Na2AuCoO4 in Amm2, (010) surface, 7.2 Å film
functional: HISS
remark: not the ground state
net magnetic moment: 0.25 μB per atom

monoclinic MoZnO₄ in P2/c, substitutional Se on the Zn site (Se(Zn)), 1 in 4
functional: r2SCAN+D3(BJ)
remark: doubtful: differences from other cells or methods may come from unequal k-meshes, smearings or other settings
largest spin moment on one atom: 0.478 μB

KHBr2 in I4/mcm, Se substituting for Br, 1 in 16
functional: r²SCAN
net spin moment of the cell: 1 μB

tetragonal OsRb₂O₄ in I4̄2m
functional: GGA-PBEsol
remark: doubtful
hole mass (harmonic mean over directions): 9.181 m_e